DFT results

Cr2UO6 in P-31m, at 300 K; r2SCAN+U; lattice thermal conductivity κL in the a direction: 25 W/(m·K); b-direction phonon thermal conductivity kph: 25 W/(m·K); lattice thermal conductivity κl in the c direction: 27 W/(m·K)
Sr4Hf3SnO12 in P-1, at 300 K; DFT-r2SCAN; 50% thermal conductivity accumulation frequency at 100 nm grain size: 79 cm^-1; 90% thermal conductivity accumulation frequency at 100 nm grain size: 318 cm^-1